Calculated properties

| crystal | space group | case | method | absorption edge at α = 10 μm⁻¹ [eV] | reflectivity R(λ = 589 nm) [%] | n at 589 nm | absorption index k at 589 nm | n at 193 nm | absorption index k at 193 nm |
|---|---|---|---|---|---|---|---|---|---|
| ScHSSe | Cmc21 | +3% biaxial strain in the (010) plane | rev-vdW-DF2 | 2.100 | 28.60 | 3.223 | 0.472 | 1.843 | 1.369 |
| RbAs4N3O6 | P6/mmm | on the lattice of KAs4N3O6 | HSE06+D3(BJ) | 5.008 | 10.19 | 1.938 | 0.000 | 2.324 | 0.979 |